Simulation summary

* Hf$_{4}$CN$_{3}$ (space group No. 15): optB88-vdW (remark: doubtful: it includes the strain energy of another functional's geometry) formation energy from the elements -1.87 eV/atom